The band of the rock of GeH3 bonded to Si (2 modes per cell) at the reacting site after the step GeH4(g) → GeH3* + H* (at an adatom and the nearest rest atom (bare Si and bare Si)) on clean Si(111)-2×2 with adatoms (cell area 1.5 nm²) was studied in r2SCAN+rVV10 (remark: the product may have lower forms), where its harmonic wavenumber of the lowest mode in the band equals 443 cm^-1 and its maximum harmonic wavenumber among the band's modes equals 452 cm^-1.
The band of the Si-H stretch of SiH3 bonded to O (3 modes per cell) at the reacting site after the step O-H* + SiH3(NiPr2) → O-SiH3* + HNiPr2 on α-cristobalite SiO2(101) with 4.9 single silanols per nm² (1.6 nm² cell) was studied in r2SCAN+rVV10 (remark: such values missed their lab check in r2SCAN+rVV10; the product may have lower forms), where its harmonic wavenumber of the lowest mode in the band equals 2217 cm^-1, its maximum harmonic wavenumber among the band's modes equals 2240 cm^-1, its harmonic frequency (E ⊥ surface) equals 2232 cm^-1 and its harmonic wavenumber for an electric field parallel to the surface equals 2224 cm^-1.